{"formula": "amorphous InGaZnO4 of low density (5.24 g/cm³)", "case": "O atom (bonded to 2 In and 1 Ga at 1.89 to 2.22 Å), defect-free, quenched sample 1", "xc": "LAK on r2SCAN geometries", "remark": "such values missed their lab check; a learned potential made the glass", "nuclear quadrupole coupling constant C_Q of ¹⁷O [MHz]": 5.01}